Simulation summary

Calculations on the reaction N(surface) + 3/2 Br2(g) → 3 Br(surface) + 1/2 N2(g) on initially bare GaN(10$\bar{1}$0) with 4.1 N per nm² removed and 3 Br put in place of each (0.99 nm² supercell) with r2SCAN+rVV10 (remark: not checked against measurements; a rebuilt layer, which a real surface needn't reach) yield a mean reaction energy (from zero up to this coverage) of -4.17 eV.